First-principles data

Ti7Si3 (space group Im-3m) by r2SCAN → atomic volume 16.7 Å^3/atom
NiCu3O6 (space group R-3) by r2SCAN+U → ΔEf -0.71 eV/atom
Ti4GeN3 (space group P6_3/mmc) by r2SCAN → G 141 GPa, E-modulus 350 GPa
TaMg2O4 (space group Imm2) by r2SCAN → total magnetic moment per atom 0.00 Bohr magnetons per atom
Bi2Cd2LiNa3O (space group Immm) by r2SCAN+rVV10 → B0 33 GPa
Th3BaON4 (space group R3m) by r2SCAN → atomic volume 18.0 Å^3/atom
Ru3TiB2 (space group Pnma) by r2SCAN → ΔEf -0.50 eV/atom
WGa2N4 (space group Pna2_1) by r2SCAN → ΔEf -0.35 eV/atom
Ti2TaS5 (space group P-1) by r2SCAN+rVV10 → ΔEf -1.47 eV/atom
Ru2CuOI6 (space group Immm) by r2SCAN+rVV10 (remark: the magnetic order is undecided) → maximum magnetic moment on an individual atom 0.60 μB, spontaneous magnetization 0.00 T, Fermi-level spin polarization magnitude 0.00 %, energy of the lowest non-ferromagnetic order relative to the ferromagnetic state -2 meV per magnetic atom
Sm6Fe2Ga (space group Immm), (110) surface by r2SCAN → γ_surf 0.95 J/m²
NiPd3S (space group R-3c) by r2SCAN → total magnetic moment per atom 0.00 Bohr magnetons per atom
Al2Be6O9 (space group P-31m) by r2SCAN → atomic volume 7.5 Å^3/atom
Cu2Ge2Te3 (space group P3_2) by r2SCAN+rVV10 → total magnetic moment per atom 0.00 Bohr magnetons per atom
Cu2RhSc (space group P3) by r2SCAN → atomic volume 14.1 Å^3/atom
MoGeBi (space group C2/m) by r2SCAN+rVV10 → theoretical density 9.74 g/cm^3, energy above the convex hull of competing phases 73 meV atom⁻¹, atomisation energy per atom 4.25 eV/atom, D(EF) 0.36 per eV per atom
NiBiY2O6 (space group P1) by r2SCAN+U+rVV10 → atomic volume 13.6 Å^3/atom
ZnLaO2 (space group Pmm2) by r2SCAN → ΔEf -2.62 eV/atom
InPbTe (space group R-3m) by optB86b-vdW → total magnetic moment per atom 0.00 Bohr magnetons per atom
NiMo2N3 (space group P-31m) by r2SCAN → atomic volume 9.6 Å^3/atom
AgHf2O6B (space group Pbca) by r2SCAN → theoretical density 8.36 g/cm^3, energy above the convex hull of competing phases 48 meV atom⁻¹, atomisation energy per atom 6.79 eV/atom
SnCa3O4 (space group P2_1/m) by r2SCAN → atomic volume 15.0 Å^3/atom
WRh2O6 (space group P4_2/mnm) by r2SCANh → ΔEf -1.55 eV/atom
Ga3V10Ti2Sb (space group Pmmm) by r2SCAN → total magnetic moment per atom 0.00 Bohr magnetons per atom